Simulation summary

InAl₄PSb₄ (100) surface (I-4), film thickness 9.6 Å; PET-OMAD-S (machine-learned potential); surface energy σ: 0.87 J m⁻²
Cu₆TaVTe₈ (P-4m2); PBEsol; B_0: 36 GPa
Hf₃Ti₂S₄Se₆, neutral vacant Ti site (next to 4 S and 2 Se) in a sheet, relative to the pure elements, supercell of 30 atoms; PBEsol (remark: doubtful: the cell, or its vacuum, may be too small for this result); defect formation enthalpy ΔH_f: 5.60 eV
MoVSn₂S₈ (P3m1), substitutional Br on the S site (site 2 of 8), 1 of 32 replaced; rVV10; substitutional energy: -0.64 eV
ZrSnS₄ (Imma); r2SCAN; hole effective mass m_h* harmonically averaged over directions: 0.727 mₑ
ScMo₂Al₄ (I4/mmm), neutral C interstitial, 28-atom simulation cell; HSE06; mean density of states in a window of roughly ±0.4 eV centred on E_F: 0.318 states/eV per atom
Ta₂WMo₂ (Fmm2); EAM (force field); frequency of the lowest Γ-point optical mode (negative values denote imaginary frequencies): 64.09 1/cm
barium disilicide (R-3m), substitutional Sr on the Ba site, 1 of 8 replaced; r2SCAN; substitutional energy: -0.03 eV
Nb₃Mo₁₃ (Pm-3m); PBEsol (remark: doubtful); mean density of states in a window of roughly ±0.4 eV centred on E_F: 0.496 states/eV per atom
Sc₄Pd₂Al (0001) surface (R-3m), film thickness 22.0 Å; HSE06 (remark: doubtful: it includes the strain energy of another functional's geometry); surface energy σ: 0.97 J m⁻²
Zr₄RhGa (100) surface (I422), film thickness 13.3 Å; r2SCAN; surface energy σ: 1.95 J m⁻²
InAl₃GaSb₅ (Cm); HSE06 (remark: doubtful); k (589 nm): 0.308
PtSn₂V₂Se₁₀ (Cm); r²SCAN+rVV10; V/N: 23.1 A^3/atom
Ni₂AuIn₂ (101) surface (P4/mbm), film thickness 12.0 Å; HSE06 (remark: doubtful: it includes the strain energy of another functional's geometry); surface energy σ: 1.24 J m⁻²
NaAlP2Se6 (C2), sheet, 3 layers; r²SCAN+D3(BJ); ionisation energy: 6.31 eV
Rb₂N₃I (100) surface (P4/mbm), film thickness 15.5 Å; r²SCAN+D3(BJ); ionisation energy: 5.51 eV
Pt (Fm-3m), Ir substituting for Pt, 1 in 27; PET-OMAD-S (machine-learned potential); substitutional energy: 0.21 eV
Ga₄TeSeS₂, freestanding sheet; PBEsol (remark: doubtful); EA: 3.81 eV
Ag2GeTe3 (Cc), (010) surface, 20.0 Å film; r²SCAN+rVV10 (remark: doubtful: it includes the strain energy of another functional's geometry); surface energy σ: 0.40 J m⁻²
copper(I) hexafluoroantimonate (Fm-3m), neutral antisite Cu on the Sb sublattice, relative to the pure elements, supercell of 32 atoms; PBEsol (remark: doubtful); defect formation enthalpy ΔH_f: 4.66 eV
Ga₂In₃BAsSb₅ (Pmm2); r2SCAN; mean density of states in a window of roughly ±0.4 eV centred on E_F: 0.056 states/eV per atom; formation energy referenced to the Pmm2 phases of Ga₂B₄AsSb₅ and Ga₂In₄AsSb₅: 64.73 meV per atom
Ti6ZnBi (P-6m2), Ag substituting for Bi, 1 in 6; r²SCAN+SOC (remark: doubtful: it includes the strain energy of another functional's geometry); substitutional energy: 0.80 eV
MgCuAs (P3m1), neutral As vacancy (next to 6 Cu and 1 Mg), 54-atom cell, from the pure elements; r²SCAN+rVV10; defect formation enthalpy ΔH_f: 2.17 eV
Zr₂Ir₃Ni₃ (Pmmm), substitutional Fe on the Ir site (site 3 of 3), 8.33% Fe doping; PBEsol; mean density of states in a window of roughly ±0.4 eV centred on E_F: 0.803 states/eV per atom; spin polarization ratio near the Fermi energy: -7.52 %; cell spin magnetic moment: 3.406 μB; largest atomic spin magnetic moment: 2.237 μB
AuCu₂Sn₃ (R-3c); SG4; mean density of states in a window of roughly ±0.4 eV centred on E_F: 0.342 states/eV per atom
Li4Nb4S7O (Cm); PBEsol; enthalpy of formation: -1.47 eV/atom
Ca₂PtO₄ (Pbam); PBEsol; calculated VBM–CBM gap: 0.99 eV
Cd4HgTe5 (I-4m2), (100) surface, 9.2 Å film; MACE-MPA-0 (machine-learned potential); surface energy σ: 0.15 J m⁻²
SrIrCoSi₂ (100) surface (I-4m2), film thickness 6.0 Å; r2SCAN; surface energy σ: 1.64 J m⁻²
Al7P2As5 (Cm), neutral As vacancy (site 3 of 5), 42-atom cell, from the pure elements; LDA (remark: doubtful: it includes the strain energy of another functional's geometry); defect formation enthalpy ΔH_f: 4.23 eV
ilmenite nickel titanate (R-3), substitutional vanadium on the Ni site, 1 of 8 replaced; BEEF-vdW (remark: doubtful: it includes the strain energy of another functional's geometry); substitutional energy: -2.60 eV
InGa₂AlSe₄ (P3m1), substitutional Zn on the Al site (next to 1 In and 3 Se), 1 of 6 replaced; HSE06+D3(BJ) (remark: doubtful: it includes the strain energy of another functional's geometry); substitutional energy: 1.00 eV